triclinic Cu<sub>2</sub>Al<sub>2</sub>Se<sub>2</sub>TeS (P1); DFT-HSE06 (remark: doubtful: it includes the strain energy of another functional's geometry); mixing enthalpy with respect to Cc CuAlSeTe and Cc CuAlSeS: 17.14 meV atom⁻¹